Simulation summary

Q: What does PET-OMAD-S (machine-learned potential) give for chalcopyrite MgGeAs2?
A: The elastic stiffness c44 is 32.49 GPa, the ν (Hill average) is 0.305, the polycrystalline longitudinal sound velocity is 4.593 km s⁻¹, the polycrystalline transverse sound velocity is 2.431 km s⁻¹ and the Debye characteristic temperature from elastic data is 278.0 K.

Task: estimate the LDA result for Pt2AgB in R3m.
Answer: computed band gap 0.00 eV

Task: estimate the PBEsol result for ordered Si0.5Sn0.5 in P-6m2, hexagonal (biaxial ε∥ = +2%, (0001) plane).
Answer: strain energy per atom 9.014 meV atom⁻¹ and mean biaxial stress (tension positive) 2.590 GPa

Task: estimate the r2SCAN+D3(BJ) result for Mo2S3Se in P3m1.
Answer: ΔEf -0.97 eV per atom